Calculated properties

Q: What does ωB97M-V//ωB97X-D3(BJ) give for gaseous VOF2 (name: difluorooxovanadium)?
A: The contribution of vanadium 3d atomic orbitals to the molecular orbital that loses an electron on vertical ionization is 74 %, the contribution of vanadium 4s atomic orbitals to the molecular orbital that loses an electron on vertical ionization is 11 %, the contribution of fluorine 2p atomic orbitals to the molecular orbital that loses an electron on vertical ionization is 7 %, the contribution of oxygen 2p atomic orbitals to the molecular orbital that loses an electron on vertical ionization is 4 % and the RMS radius of the vertically ionized orbital is 1.1 Å.

Task: estimate the ωB97M-V//ωB97X-D3(BJ) result for gaseous VO(OMe) (name: methoxooxovanadium).
Answer: contribution of vanadium 3d atomic orbitals to the molecular orbital that loses an electron on vertical ionization 95 % and RMS radius of the vertically ionized orbital 1.0 Å